{"formula": "Na₂HgBi", "sg": "Cmcm", "xc": "HSE06", "remark": "doubtful", "DOS within ~0.2 eV of E_F [states/eV per atom]": 0.258}